DFT results

[PBE] monoclinic ordered Ga₀.₇₅Al₀.₂₅P₀.₂₅Sb₀.₇₅ (space group Cm): ρ = 4.763 g/cm3, avg. NN distance rNN = 2.538 Å, unit cell dimension a = 14.14 Å, lattice parameter b = 4.278 Å, c = 7.403 Å, lattice angle β of the conventional cell = 100.1 degrees
[rev-vdW-DF2] trigonal HfPbCSe (space group P3m1): ρ = 8.789 g/cm3, avg. NN distance rNN = 2.376 Å, unit cell dimension a = 3.688 Å, c = 7.645 Å, average distance from the Hf site to its 3 nearest neighbors = 2.196 Å
[PBEsol] wurtzite LiF (space group P63mc): ρ = 2.164 g/cm3, avg. NN distance rNN = 1.863 Å, unit cell dimension a = 3.093 Å, c = 4.805 Å, average distance from the F site to its 4 nearest neighbors = 1.865 Å; vs experimental value: LiF (NaCl type, Fm-3m): density = 2.64 g/cm³
[PBE] orthorhombic Al₉NiTaTi (space group Fmm2): ρ = 4.708 g/cm3, avg. NN distance rNN = 2.692 Å, unit cell dimension a = 5.462 Å, lattice parameter b = 8.311 Å, c = 16.48 Å, average distance from the Ni site to its 12 nearest neighbors = 2.802 Å